The Mo_Al defect in CsCl-type rhodium aluminide (1 out of 16) was studied in SOGGA (remark: doubtful), where its net spin moment of the cell equals 2.007 μB. The neutral Nb_Li defect in tetragonal Li2BaNb2O7 in I4/mmm, #139 (periodic cell with 24 atoms) was studied in GGA-PBEsol (remark: doubtful: the moment doesn't fit the electron count, so bands are partly filled on this k-mesh), where its net spin moment of the cell equals 0.672 μB and its largest spin moment on one atom equals 0.203 μB. Si substituting for Al in CePd2Al3 in P6/mmm (5.56% Si) was studied in GGA-PBEsol (remark: doubtful), where its net spin moment of the cell equals 2.06 μB. Within GGA-PBEsol, the neutral O_i defect in triclinic TiAgF6 in P-1, #2 (periodic cell with 32 atoms) (remark: doubtful: the moment doesn't fit the electron count, so bands are partly filled on this k-mesh) is found to have a net spin moment of the cell of 3.885 μB and a largest spin moment on one atom of 0.580 μB. The Se_Cu defect in stannite copper zinc germanium sulfide (1 out of 8) was studied in N12 (remark: doubtful), where its net spin moment of the cell equals 0.333 μB and its largest spin moment on one atom equals 0.083 μB. The W_Sr defect in B1 strontium oxide (1 out of 16) was studied in rev-vdW-DF2, where its net spin moment of the cell equals 2 μB and its largest spin moment on one atom equals 1.830 μB. Within GGA-PBEsol, a neutral La-on-Fe antisite (7-fold site) in LaFe3Ge2 in P63/mmc (36-atom cell) (remark: doubtful) is found to have a net spin moment of the cell of 24.52 μB. Within GGA-PBEsol, the Mn_Ag defect (site 1 of 2) in tetragonal BeAg2SiSe4 in I-4, #82 (10% Mn-doped) is found to have a net spin moment of the cell of 4.074 μB and a largest spin moment on one atom of 3.698 μB. Within r2SCAN+D3(BJ), the neutral Pt_Ti defect in trigonal TiPtSTe3 in P3m1, #156 (periodic cell with 24 atoms) (remark: doubtful) is found to have a net spin moment of the cell of 0.544 μB. The neutral V_As defect (site 2 of 5) in monoclinic In2Ga4PAs5 in Cm, #8 (periodic cell with 36 atoms) was studied in r2SCAN meta-GGA (remark: doubtful), where its net spin moment of the cell equals 0.111 μB and its largest spin moment on one atom equals 0.014 μB. The Mn_Cu defect (site 2 of 4) in monoclinic Cu3In2GaSe6 in C2, #5 (1 out of 6) was studied in rMS-RPBEl (remark: doubtful: the moment doesn't fit the electron count, so bands are partly filled on this k-mesh), where its net spin moment of the cell equals 4.637 μB and its largest spin moment on one atom equals 4.278 μB. Within DFT-LDA, the Br_S defect in monoclinic RbAuZnS2 in C2/m, #12 (1 out of 12) (remark: doubtful: the moment doesn't fit the electron count, so bands are partly filled on this k-mesh) is found to have a net spin moment of the cell of 0.815 μB and a largest spin moment on one atom of 0.172 μB. Within r2SCAN meta-GGA, the Re_Ta defect in double perovskite strontium aluminum tantalate (1 out of 4) is found to have a net spin moment of the cell of 2 μB and a largest spin moment on one atom of 1.569 μB. Within r2SCAN meta-GGA, the Cd_Zn defect in tetragonal Y2Co2Zn in P4/mbm, #127 (1 out of 6) (remark: doubtful: two programs disagree under PBEsol) is found to have a net spin moment of the cell of 11.55 μB and a largest spin moment on one atom of 1.562 μB. Within r2SCAN meta-GGA, the Fe_Cd defect in orthorhombic cadmium diphosphide (1 out of 8) is found to have a net spin moment of the cell of 4 μB and a largest spin moment on one atom of 3.293 μB. Within optPBE-vdW, the Ag_Hg defect in trigonal HgZn3Se4 in P3m1, #156 (1 out of 4) (remark: doubtful: the moment doesn't fit the electron count, so bands are partly filled on this k-mesh) is found to have a net spin moment of the cell of 0.557 μB and a largest spin moment on one atom of 0.083 μB. Within r2SCAN meta-GGA, the Zr_V defect in triclinic copper(II) orthovanadate in P-1, #2 (1 out of 4) (remark: doubtful: two programs disagree under PBEsol) is found to have a net spin moment of the cell of 5 μB. Within r2SCAN+rVV10, the Zn_Ga defect in monoclinic Sc2GaAlN4 in Pm, #6 (1 out of 4) is found to have a net spin moment of the cell of 1 μB and a largest spin moment on one atom of 0.533 μB. Within GGA-PBEsol, the Cr_Pt defect in cubic lithium hexahydridoplatinate(IV) in Fm-3m, #225 (1 out of 8) (remark: doubtful: the moment doesn't fit the electron count, so bands are partly filled on this k-mesh) is found to have a net spin moment of the cell of 2.983 μB and a largest spin moment on one atom of 1.826 μB. Within HSE06+D3(BJ), the Bi_S defect (next to 3 Sn) in monoclinic VSn3S4Se4 in P2/m, #10 (1 out of 8) is found to have a net spin moment of the cell of 2.889 μB and a largest spin moment on one atom of 1.765 μB. Within WC, the neutral V_Rb defect in tetragonal Rb2CaMgSb2 in P-4m2, #115 (periodic cell with 24 atoms) (remark: doubtful) is found to have a net spin moment of the cell of 0.418 μB and a largest spin moment on one atom of 0.031 μB. The neutral Fr_i defect in orthorhombic Fr4AuCl3 in Cmmm, #65 (periodic cell with 32 atoms) was studied in HLE17 (remark: doubtful), where its net spin moment of the cell equals 1 μB. Within r2SCAN meta-GGA, a neutral vanadium self-interstitial in trigonal Ta2VO6 in P-31m, #162 (periodic cell with 27 atoms) is found to have a net spin moment of the cell of 10 μB and a largest spin moment on one atom of 2.438 μB. The Pb_V defect in scheelite-type lutetium orthovanadate (1 out of 4) was studied in mBEEF, where its net spin moment of the cell equals 1 μB and its largest spin moment on one atom equals 0.173 μB. Within optB86b-vdW, the Ga_Zr defect in tetragonal zirconia in P42/nmc, #137 (1 out of 8) is found to have a net spin moment of the cell of 0.999 μB and a largest spin moment on one atom of 0.104 μB. Within r2SCAN meta-GGA, the Pd_Sc defect (site 1 of 2) in orthorhombic scandium(III) sulfide in Fddd, #70 (1 out of 16) is found to have a net spin moment of the cell of 1 μB and a largest spin moment on one atom of 0.433 μB. The neutral V_Mg defect in orthorhombic BaMg2S3 in Immm, #71 (periodic cell with 30 atoms) was studied in GGA-PBEsol (remark: doubtful), where its net spin moment of the cell equals 0.271 μB and its largest spin moment on one atom equals 0.030 μB. Within mBEEF, the Si_As defect in trigonal In6P4AsSb in P3m1, #156 (1 out of 4) (remark: doubtful: the moment doesn't fit the electron count, so bands are partly filled on this k-mesh) is found to have a net spin moment of the cell of 0.559 μB and a largest spin moment on one atom of 0.052 μB. The P_Se defect in tetragonal AgAlSnSe4 in I-4, #82 (1 out of 20) was studied in optPBE-vdW, where its net spin moment of the cell equals 0.999 μB and its largest spin moment on one atom equals 0.299 μB. Within GGA-PBEsol, the Pd_Hf defect in cubic hafnium(IV) nitride (4.17% Pd-doped) (remark: doubtful: the moment doesn't fit the electron count, so bands are partly filled on this k-mesh) is found to have a net spin moment of the cell of 0.718 μB and a largest spin moment on one atom of 0.248 μB. The As_Mg defect in pyrite-type magnesium peroxide (1 out of 16) was studied in GGA-PBEsol, where its net spin moment of the cell equals 1 μB. The Co_Nb defect in hexagonal lithium niobite in P63/mmc, #194 (1 out of 8) was studied in r2SCAN+rVV10, where its net spin moment of the cell equals 4 μB and its largest spin moment on one atom equals 2.457 μB.